compound, space group, functional, result
tetragonal OsBeSi, I4mm, r²SCAN shifted to the HSE06 gap, computed energy difference ΔE (absorption onset minus band gap) 1.43 eV; energy at which direct absorption first reaches 10 per micrometre 2.84 eV; absorption coefficient at 589 nm from direct transitions 0.00 per μm; photovoltaic efficiency limit of a 0.5 μm film from direct optical transitions 4.2 %
tetragonal Ag2CuPSe4, I-4, r²SCAN shifted to the HSE06 gap, computed energy difference ΔE (absorption onset minus band gap) 0.03 eV; energy at which direct absorption first reaches 10 per micrometre 2.03 eV; absorption coefficient at 589 nm from direct transitions 13 per μm; photovoltaic efficiency limit of a 0.5 μm film from direct optical transitions 31.7 %
rhombohedral aluminum monotelluride (AlTe), R3m, r²SCAN+rVV10 shifted to the HSE06 gap, computed energy difference ΔE (absorption onset minus band gap) 1.30 eV; energy at which direct absorption first reaches 10 per micrometre 2.97 eV; absorption coefficient at 589 nm from direct transitions 0.00 per μm; photovoltaic efficiency limit of a 0.5 μm film from direct optical transitions 4.6 %
monoclinic ZrTe2Br2, C2/m, r²SCAN+rVV10 shifted to the HSE06 gap, computed energy difference ΔE (absorption onset minus band gap) 0.74 eV; energy at which direct absorption first reaches 10 per micrometre 2.05 eV; photovoltaic efficiency limit of a 0.5 μm film from direct optical transitions 13.5 %